Computed values

α-cristobalite SiO₂(101) at a hydroxyl coverage of 4.9 nm⁻² (one OH per silanol Si), reaction O-Si(SiCl3)Cl2* + H2 → O-SiH(SiCl3)Cl* + HCl (co-reactant's ligand exchange; following O-H* + Si2Cl6 → O-Si(SiCl3)Cl2* + HCl; the grafted Si is bonded to one O of the surface; SiCl3 = trichlorosilyl), simulation cell of area 1.63 nm² by RPBE//r2SCAN+rVV10 (remark: r2SCAN+rVV10 missed its lab check on barriers) => activation barrier (from the adsorbed state) 2.09 eV, transition-state energy (relative to the separated reactants) 2.14 eV, reverse barrier (from the adsorbed products) 1.18 eV, overall barrier (largest rise from any state to a later one, desorption included) 2.14 eV
β-Si₃N₄(0001) with respective NH₂ and NH surface densities of 6.0 and 6.0 nm⁻², reaction N-H* + Si(OMe)4 → N-Si(OMe)3* + MeOH (first ligand exchange), simulation cell of area 1.50 nm² by RPBE//r2SCAN+rVV10 (remark: r2SCAN+rVV10 missed its lab check on barriers; a higher saddle may lie on the way) => activation barrier (from the adsorbed state) 1.65 eV, transition-state energy (relative to the separated reactants) 1.90 eV, reverse barrier (from the adsorbed products) 0.77 eV, overall barrier (largest rise from any state to a later one, desorption included) 1.90 eV
Ge(111), with one H on each top Ge atom, etch step (*Ge)SiH2(OH) + H2O(g) → *GeH + SiH2(OH)2(g) (H2O breaking the last Si-Ge back bond), 1.25 nm² cell by HSE06-D3(BJ)//r2SCAN+rVV10 with a ωB97M-V cluster correction (remark: r2SCAN+rVV10 missed its lab check on barriers) => activation barrier (from the adsorbed state) 1.24 eV, transition-state energy (relative to the separated reactants) 0.89 eV, reverse barrier (from the adsorbed products) 1.81 eV
Si(100)(2×1)-Cl, one Cl atop each dimer atom, etch step (*Si)2(*SiCl)SiCl + H(g) → (*Si)(*SiCl)SiHCl + *Si• (H• breaking the Si-Si back bond), cell area 1.18 nm² by rev-vdW-DF2//r2SCAN+rVV10 (remark: r2SCAN+rVV10 missed its lab check on barriers; semilocal DFT tends to lower or remove radicals' barriers; the saddle may be that of another motion) => activation barrier (from the adsorbed state) 0.01 eV, transition-state energy (relative to the separated reactants) -0.06 eV, reverse barrier 0.92 eV, overall barrier (largest rise from any state to a later one) 0.01 eV